Task: estimate the HSE06 result for V_O defect in amorphous In-Ga-Zn oxide, In/Ga/Zn = 2/3/1 (average over sites) (remark: a learned potential made the glass; not checked against measurements).
Answer: lowest single-hop vacancy migration barrier, charge +2 0.65 eV

Q: What does HSE06 (relaxed in HSE06) give for an O vacancy holding one H in amorphous InGaZnO4 of low density (5.53 g/cm³) (mean over sites) (remark: a learned potential made the glass; not checked against measurements)?
A: The smallest activation energy for an elementary H jump between metal cations, charge state +1 is 1.45 eV and the minimum barrier for a single hop converting M–H to hydroxyl, q = +1 is 1.15 eV.

Task: estimate the HSE06 result for the V_O+H complex in a-InGaO with In:Ga = 3:1 (mean over the 9 sites having 3 In and 1 Ga as neighbours) (remark: a learned potential made the glass; not checked against measurements; in r2SCAN it would probably ionise first at some sites).
Answer: minimum barrier for a single hop converting M–H to hydroxyl, q = +1 1.18 eV

Q: What does HSE06 give for interstitial hydrogen in amorphous indium gallium oxide (In:Ga = 1:2) (average of 3 sites where the hydroxyl oxygen has 1 In and 2 Ga neighbors) (remark: a learned potential made the glass; not checked against measurements)?
A: The lowest single-hop barrier for proton transfer to another O, charge +1 is 0.54 eV.

Q: What does r2SCAN give for interstitial hydrogen in amorphous gallium zinc oxide (Ga:Zn = 2:1) (average over sites) (remark: a learned potential made the glass; not checked against measurements; in r2SCAN it would probably ionise first at some sites)?
A: The smallest activation energy for an elementary H jump between metal cations, charge state -1 is 0.84 eV.

Task: estimate the HSE06 result for oxygen vacancy in amorphous Ga–Zn–O (Ga:Zn = 1:2) (average over sites) (remark: a learned potential made the glass; not checked against measurements).
Answer: lowest single-hop vacancy migration barrier, charge +2 0.76 eV

Task: estimate the HSE06 result for interstitial H in amorphous In-Zn oxide (In:Zn = 1:1) (mean over 5 sites with 2 Zn around the site) (remark: a learned potential made the glass; not checked against measurements; in r2SCAN it would probably ionise first at some sites; a larger cell would probably lower r2SCAN's barrier at some sites).
Answer: smallest activation energy for an elementary H jump between metal cations, charge state -1 0.48 eV

Task: estimate the HSE06 result for an O vacancy in amorphous In-Zn oxide (In:Zn = 5:1) (mean over 3 sites with 3 In + 1 Zn around the O site) (remark: a learned potential made the glass; not checked against measurements).
Answer: lowest single-hop vacancy migration barrier, charge +2 0.58 eV

Q: What does HSE06 give for two H sitting in one O vacancy of amorphous In-Ga-Zn oxide having In:Ga:Zn = 4:2:3 (average over sites) (remark: a learned potential made the glass; not checked against measurements; in r2SCAN it would probably ionise first at some sites; a larger cell would probably lower r2SCAN's barrier at some sites)?
A: The lowest single-step barrier from two metal-bound H atoms to one metal-bound H and a hydroxyl in charge state 0 is 0.99 eV.

Task: estimate the HSE06 (relaxed in HSE06) result for interstitial H in amorphous Ga-Zn oxide (Ga:Zn = 1:5) (mean over sites) (remark: a learned potential made the glass; not checked against measurements; a larger cell would probably lower r2SCAN's barrier at most sites).
Answer: minimum barrier for a single hop converting M–H to hydroxyl, q = -1 1.07 eV

Task: estimate the HSE06 result for H interstitial in 1:3:6 (In:Ga:Zn) amorphous In-Ga-Zn oxide (average over sites) (remark: a learned potential made the glass; not checked against measurements; in r2SCAN it would probably ionise first at some sites).
Answer: smallest activation energy for an elementary H jump between metal cations, charge state -1 0.77 eV

Task: estimate the DD-PBE0 result for interstitial hydrogen in amorphous indium zinc oxide (In:Zn = 1:5) (average over sites) (remark: a learned potential made the glass; not checked against measurements).
Answer: lowest single-hop barrier for proton transfer to another O, charge +1 0.66 eV